First-principles data

DFT-r2SCAN predicts that Ni2SbTe in P-6m2 has a volume of 18 Å³/atom. DFT-r2SCAN predicts that FeMnO3 in R3 has a density of 5.30 g/cm³, a cohesive energy of 5.13 eV/atom and a states at Fermi level of 0.26 per eV per atom. In experiments on FeMnO3 (bixbyite, Ia-3), the density is 4.945 g/cm³. r2SCAN+rVV10 predicts that MoSe4Tl2 in C2 has a density of 7.11 g/cm³, an energy above competing phases of 49 meV/atom and a cohesive energy of 3.56 eV/atom. DFT-HSE06 predicts that AuBaSeTe2Y in Cmcm has a calculated band gap of 1.3 eV.